Calculated properties

Crystal, Space group, Theory, Result
CdAgPu, P-6m2, r²SCAN, field gradient Vzz (Ag) 3.46 ×10²¹ V/m²; field gradient's asymmetry (Ag) 0.18; field gradient Vzz (Cd) 5.84 ×10²¹ V/m²; field gradient's asymmetry (Cd) 0.20
TaCu2CsS4, Ama2, r2SCAN+rVV10, field gradient Vzz (Cs) -2.45 ×10²¹ V/m²; field gradient's asymmetry (Cs) 0.68; quadrupole coupling size (Cs) 0.203 MHz; highest NQR line (Cs) 0.041 MHz; field gradient Vzz (Ta) -10.6 ×10²¹ V/m²; field gradient's asymmetry (Ta) 0.18
GaAuNi, Cmcm, r²SCAN, field gradient Vzz (Ni) -1.90 ×10²¹ V/m²; field gradient's asymmetry (Ni) 0.80; quadrupole coupling size (Ni) 7.46 MHz; highest NQR line (Ni) 4.11 MHz; field gradient Vzz (Ga) -6.37 ×10²¹ V/m²; field gradient's asymmetry (Ga) 1
ordered Mg7Sn0.5Si0.5, P-6m2, r²SCAN, field gradient Vzz (Sn) 3.60 ×10²¹ V/m²; field gradient's asymmetry (Sn) 0.00; field gradient Vzz (Si) 0.64 ×10²¹ V/m²; field gradient's asymmetry (Si) 0.00
Ti3Mn4P4, Immm, r²SCAN, field gradient Vzz (Mn) 0.32 ×10²¹ V/m²; field gradient's asymmetry (Mn) 0.53; quadrupole coupling size (Mn) 2.52 MHz; highest NQR line (Mn) 0.720 MHz
HgO, I4/mmm, r²SCAN, field gradient Vzz (O) -2.61 ×10²¹ V/m²; field gradient's asymmetry (O) 0.00; quadrupole coupling size (O) 1.62 MHz; highest NQR line (O) 0.485 MHz
CsRbTiTe3, C2/m, r2SCAN+rVV10, field gradient Vzz (Cs) 3.37 ×10²¹ V/m²; field gradient's asymmetry (Cs) 0.90; quadrupole coupling size (Cs) 0.280 MHz; highest NQR line (Cs) 0.055 MHz; field gradient Vzz (Rb) -1.97 ×10²¹ V/m²; field gradient's asymmetry (Rb) 0.54
RuHfC, P-62m, r²SCAN, field gradient Vzz (Hf) -4.97 ×10²¹ V/m²; field gradient's asymmetry (Hf) 0.61; quadrupole coupling size (Hf) 405 MHz; highest NQR line (Hf) 83.4 MHz; field gradient Vzz (Ru) 0.75 ×10²¹ V/m²; field gradient's asymmetry (Ru) 0.64
SnPd2Hf2, P4/mbm, r²SCAN, field gradient Vzz (Hf) 21.4 ×10²¹ V/m²; field gradient's asymmetry (Hf) 0.67; quadrupole coupling size (Hf) 1740 MHz; highest NQR line (Hf) 355 MHz; field gradient Vzz (Pd) -5.85 ×10²¹ V/m²; field gradient's asymmetry (Pd) 0.26
Pd3LaS4, Pm-3n, r²SCAN, field gradient Vzz (La) 0.00 ×10²¹ V/m²; field gradient Vzz (S) -13.4 ×10²¹ V/m²; field gradient's asymmetry (S) 0.00; quadrupole coupling size (S) 22.4 MHz; highest NQR line (S) 11.2 MHz
SnGa2Pd7, I4/mmm, r²SCAN, field gradient Vzz (Ga) -0.42 ×10²¹ V/m²; field gradient's asymmetry (Ga) 0.00; quadrupole coupling size (Ga) 1.74 MHz; highest NQR line (Ga) 0.871 MHz; field gradient Vzz (Sn) -3.23 ×10²¹ V/m²; field gradient's asymmetry (Sn) 0.00
YK3Sb2O6, P-3m1, r²SCAN, field gradient Vzz (Y) -1.91 ×10²¹ V/m²; field gradient's asymmetry (Y) 0.00; field gradient Vzz (Sb) -31.7 ×10²¹ V/m²; field gradient's asymmetry (Sb) 0.00; quadrupole coupling size (Sb) 417 MHz; highest NQR line (Sb) 125 MHz